According to r2SCAN+rVV10, monoclinic Sr<sub>2</sub>BC<sub>2</sub>N<sub>2</sub>(CN) (Cm, #8) has a mean atomic volume of 15.7 A^3/atom. According to r2SCAN+rVV10, tetragonal copper(I) vanadate (I-42m, #121) has a formation energy from the elements of -1.36 eV per atom. At the GGA-PBE level, cubic Hf<sub>3</sub>InB (Pm-3m, #221) shows a mean atomic volume of 19.5 A^3/atom. At the r2SCAN+rVV10 level, tetragonal ThMnBiN (P4/nmm, #129) shows a mean atomic volume of 21.8 A^3/atom. At the r2SCAN+rVV10 level, tetragonal LiMn<sub>2</sub>AsTe (P4/nmm, #129) shows a net magnetic moment μ of 0.00 μB per atom. According to GGA-PBE, rhombohedral CsSmTe<sub>2</sub> (R-3m, #166) (remark: 4f levels left out) has a calculated direct gap E<sub>g</sub>^dir of 2.02 eV. According to a test of r2SCAN's magnetic order (no splitting calculated), tetragonal K<sub>2</sub>CuPdF<sub>6</sub> (I4/mmm, #139) has an average altermagnetic spin splitting (HSE06) of 0.000 eV. According to PBE+U, rhombohedral CoMnF<sub>6</sub> (R-3, #148) has a largest local moment of 2.68 μB, a μ_0M_s of 0.67 T and an energy gain of the FM state over the most stable alternative spin configuration of 9 meV per magnetic atom. According to r²SCAN, orthorhombic barium titanium selenide (Cmc2<sub>1</sub>, #36) has a net magnetic moment μ of 0.00 μB per atom. At the r2SCAN+rVV10 level, trigonal RbBeCl<sub>3</sub> (P3<sub>1</sub>, #144) shows a density of 2.70 g/cm^3 and a cohesive energy of 3.70 eV per atom. According to r²SCAN, orthorhombic NiPdGe<sub>2</sub> (Pmc2<sub>1</sub>, #26) has a bulk modulus B<sub>0</sub> of 143 GPa. According to r²SCAN, Ga6Cu2Nd (P4/mmm) has a density of 7.35 g/cm^3, an E<sub>hull</sub> (compound itself excluded from the hull) of 153 meV/atom and a density of states at the Fermi level of 0.30 per eV per atom. At the GGA-PBE level, orthorhombic Sr<sub>2</sub>Pb (Pnma, #62) shows a net magnetic moment μ of 0.00 μB per atom. According to GGA-PBE, cubic LaAg<sub>2</sub>Sn (Fm-3m, #225) has a mean atomic volume of 23.9 A^3/atom. According to r2SCAN+rVV10, Ca(N3)2 (Fddd) has a formation energy from the elements of -0.26 eV per atom. Measurements on it find a formation enthalpy of 3.5 kcal/mol (298 K). According to r²SCAN, monoclinic BaAlSiN<sub>3</sub> (Cc, #9) has a net magnetic moment μ of 0.00 μB per atom. At the r²SCAN level, monoclinic LiAgSnF<sub>6</sub> (Pc, #7) shows a mean atomic volume of 13.5 A^3/atom. At the r²SCAN level, hexagonal lanthanum phosphate (P6<sub>4</sub>22, #181) shows a formation energy from the elements of -3.26 eV per atom. As measured, LaPO4 (monoclinic, P21/c) has a formation enthalpy of -1912.5 kJ/mol (298 K). According to HSE06, tetragonal KMn<sub>2</sub>Zn<sub>2</sub>As<sub>3</sub> (P4mm, #99) has a calculated energy gap of 1.05 eV. According to r²SCAN, hexagonal EuThF<sub>6</sub> (P-6m2, #187) has a largest local moment of 6.66 μB, a μ_0M_s of 0.74 T, a magnitude of the spin polarization at the Fermi level of 100 % and an energy gain of the FM state over the most stable alternative spin configuration of 5 meV per magnetic atom. At the an optimally tuned hybrid (PBE-based, with a spin-orbit correction) level, tetragonal Mg<sub>3</sub>BeSe<sub>4</sub> (I-42m, #121) shows a calculated direct–fundamental bandgap difference (optimally tuned hybrid functional) of 0.00 eV. According to r²SCAN, hexagonal Sc<sub>3</sub>Ni<sub>2</sub>ZnAl<sub>3</sub> (P-62m, #189) has a shear modulus of 58 GPa and an E of 147 GPa. According to r²SCAN, spinel Cu<sub>2</sub>GeO<sub>4</sub> has a formation energy from the elements of -1.18 eV per atom. According to r²SCAN, SrCa(CO3)2 (P21/m) has a formation energy from the elements of -2.42 eV per atom.